Calculated properties

InGaZnO$_{4}$ in the amorphous phase, Ga atom (bonded to 4 O at 1.84 to 1.90 Å), sample 4, generated by quenching, no defect introduced
functional: r²SCAN with semicore states
remark: such values missed their lab check; a learned potential made the glass
C_Q(⁷¹Ga): -21.3 MHz